Simulation summary

PBEsol ΔSCF on r2SCAN+rVV10 geometries gives a Ge atom (in Cl2Ge; bonded to 2 Cl, and to Ta of the surface) of reacted GeCl4 (split into Cl2Ge (on Ta) and 2 × Cl (on Ta)) on bare cubic TaN(100), distorted (coverage 0.65 per nm²) (remark: not checked against measurements; the thin slab distorts; the surface is metastable, as it has a lower form; the slab is probably too thin, so it may be 0.4 eV off; a 3p hole stands in for the 3d one; other products may be lower) a XPS chemical shift of Ge 3d5/2 vs. Ge bonded to 4 Cl in GeCl4(g) (adsorbate-free surface work function added) of -6.22 eV. PBEsol ΔSCF on r2SCAN+rVV10 geometries predicts that a Ge atom (bonded to 4 Co of the surface) of reacted GeCl4 (split into Ge (on Co) and 4 × Cl (on Co)) on bare (0001)-oriented cobalt surface (coverage = 1.19/nm2) (remark: not checked against measurements; a 3p hole stands in for the 3d one; other products may be lower) has a XPS chemical shift of Ge 3d5/2 vs. Ge bonded to 4 Cl in GeCl4(g) (adsorbate-free surface work function added) of -5.48 eV.